reaction Ti(N(CH3)2)3(Cp)* → Ti(N(CH3)2)2(Cp)* + N(CH3)2* on Si-terminated C54-TiSi2(111) precovered with 8.8 Cl per nm², 1.82 nm² cell | r2SCAN+rVV10//rev-vdW-DF2 (remark: the same calculation in rev-vdW-DF2 missed its lab check on clean surfaces' barriers; the surface itself rearranges; counts from the reactant's rearranged layer; the top may be too high, as its layer is in a higher form than the reactant's; may include a further rebuilding of the surface; it binds differently on the clean surface) | energy of the transition state less that on the clean surface, both relative to the gas: 0.62 eV
the gas-phase dissociative ionization e⁻ + Ti(SiMe3)(OMe)3 → Ti(OMe)3 + SiMe3⁺ + 2 e⁻ | B2GP-PLYP-D3(BJ)//ωB97X-D3(BJ) (remark: not checked against measurements) | thermochemical threshold energy at 0 K: 8.34 eV
slab model of the monoclinic HfO2 (001) surface (P21/c, free-standing, 6 cation layers), 2×1 cell, bare, doped with 1 Ta for Hf and 1 N for O per 53 Å² cell, dopants in the second cation layer | r2SCAN+rVV10 (remark: not checked against measurements) | mean change on doping in the bond vectors of cation layer 1 (counted from the face near the dopants): 0.05 Å | mean change on doping in the bond vectors of cation layer 2 (counted from the face near the dopants): 0.07 Å | mean change on doping in the bond vectors of cation layer 3 (counted from the face near the dopants): 0.04 Å | mean change on doping in the bond vectors of cation layer 4 (counted from the face near the dopants): 0.01 Å | mean change on doping in the bond vectors of cation layer 5 (counted from the face near the dopants): 0.01 Å | mean change on doping in the bond vectors of cation layer 6 (counted from the face near the dopants): 0.00 Å
4H-SiC (P63mc), silicon–carbon defect pair (Si_C–C_i), 4H polytype, charge +1, spin 1/2, on the quasi-cubic site of C, about Cs symmetry, nucleus: C with 1 C at 1.43 Å and 3 Si at 1.81 to 1.85 Å, 1.43 Å from the atom with the most spin | r2SCAN on HSE06 geometries (remark: this charge is never the stable one) | net spin on the atom (in its Voronoi cell): 0.057 electrons
perovskite CaTiO3 with 2 Ca replaced by Sr and 2 Ti by Hf in a supercell of 8 formula units, one quasi-random cell, stress-free, space group Cc | r2SCAN+rVV10 (remark: not checked against measurements) | effective coordination number of Ca: 7.3 | largest displacement of Ca from its ideal site: 0.47 Å | mean bond length of Ti: 1.940 Å | shortest bond of Ti: 1.818 Å | effective coordination number of Ti: 5.5 | largest displacement of Ti from its ideal site: 0.18 Å
RuTi (Pm-3m), Ag on Ti's site | PBEsol on r2SCAN geometries (remark: not checked against measurements; may not be converged with the cell's size) | solution energy (against bulk Ag and bulk Ti): 2.52 eV
Si vacancy near the 4H-SiC/nitrided SiO2 interface, polar faces, 3.2 Å into the 4H-SiC from interface 1, the Si face, (0001), of 4H-SiC against nitrided SiO2, at a site bonded to 4 C | HSE06 (remark: one site in one model; a metastable level; the defect moves or rebonds away from this site; its rebonding leaves an atom further out short of a bond; this method missed its lab check) | transition level above valence band of 4H-SiC (+1/-1): 2.01 eV
clean monoclinic HfO2(-111) surface, surface Hf atom (bonded to 6 O and H; 1.4 Å below the adsorbate-free surface's top heavy atom) beside intact adsorbed SiHMe3, coverage 0.76 per nm² | r2SCAN on r2SCAN+rVV10 geometries | Bader charge of Hf (ground state): 2.60 e | Bader charge of Hf (with the core hole, counting its charge): 2.73 e